Simulation summary

Q: What does r2SCAN+rVV10 and r2SCAN give for CsTlBr4 (P212121) (remark: signs depend on the cell's orientation)?
A: The e14 coefficient is 0.02 C/m2, the e25 coefficient is 0.00 C/m2 and the e36 coefficient is -0.01 C/m2.

Task: estimate the HSE06 + SOC result for p-type conduction in β-CsPbBr$_3$.
Answer: thermoelectric power at 600 K and a carrier density of 1e+18 cm⁻³ 382 μV K⁻¹, thermoelectric power at 600 K and a carrier density of 1e+19 cm⁻³ 196 μV K⁻¹ and thermoelectric power at 600 K and a carrier density of 1e+20 cm⁻³ 70 μV K⁻¹

Task: estimate the r2SCAN+rVV10 result for AuInSe$_2$ (I-42m) (300 K).
Answer: lattice contribution to the thermal conductivity along a within one grain of size 100 nm 2.3 W m⁻¹ K⁻¹, lattice thermal conductivity along the b axis within a single 100 nm grain 2.3 W m⁻¹ K⁻¹ and c-axis lattice thermal conductivity of a single 100 nm grain 0.57 W m⁻¹ K⁻¹

Q: What does r2SCAN + SOC give for L12 TaIr3 (Pm-3m) (remark: The undoped crystal's own electrons and holes change the coefficient by 10 μV/K or more up to 10²¹ per cm³ at 300 K, up to 10²¹ at 600 K and up to 10²¹ at 900 K, and the second set's often at heavier doping and lower temperature too. Those values, of which some even have their sign reversed, hang on the overlap, and on giving electrons and holes the same relaxation time)?
A: The intrinsic S at 300 K is -1 μV K⁻¹, the intrinsic S at 600 K is -2 μV K⁻¹ and the intrinsic S at 900 K is -2 μV K⁻¹.

Task: estimate the r2SCAN+U and HSE06 result for kröhnkite-type Na$_2$Fe(SO$_4$)$_2$·2H$_2$O.
Answer: electronic dielectric constant 2.42, ε$_{ionic}$ 4.76, refractive index (RI) 1.56, birefringence 0.022, reflectivity below the band gap 0.047 and electronic polarisability 14.8 Å³ per formula unit

Task: estimate the r2SCAN result for NdGa$_3$(BO$_3$)$_4$ (R32).
Answer: max. thickness-shear k² 13.3 %, highest transverse thin-film piezoelectric coefficient e$_{31}$,f 1.72 C/m2 and highest figure of merit for piezoelectric energy harvesting 29.6 GPa

Q: What does r2SCAN give for double perovskite Ca$_2$ScTaO$_6$?
A: The highest polar LO phonon frequency is 746 1/cm.

Task: estimate the r2SCAN+U result for Fe$_3$Ge$_2$O$_8$ (P2$_1$/c).
Answer: average self-force constant of Fe 215 N/m, average self-force constant of Ge 550 N/m and average self-force constant of O 245 N/m

Task: estimate the HSE06 + SOC result for half-Heusler ZrCoBi.
Answer: intrinsic electron or hole concentration at 600 K 1.3e+15 cm⁻³ and intrinsic electron or hole concentration at 900 K 1.5e+17 cm⁻³

Task: estimate the r2SCAN+rVV10 and r2SCAN result for CaHBr (P4/nmm).
Answer: average LO phonon energy 46 meV

Task: estimate the r2SCAN result for NaBaScSi$_2$O$_7$ (P2$_1$/m).
Answer: electronic dielectric constant 3.04, ε$_{ionic}$ 12.6, refractive index (RI) 1.74, birefringence 0.037, reflectivity below the band gap 0.073 and electronic polarisability 15.5 Å³ per formula unit

Q: What does r2SCAN give for Ti 2p in B19 TiPd (reference: titanium, in space group 194)?
A: The E$_B$ referred to the Fermi level is 453.97 eV, the ΔBE is 0.17 eV, the initial-state BE shift is 0.23 eV and the BE shift due to core-hole screening is -0.06 eV.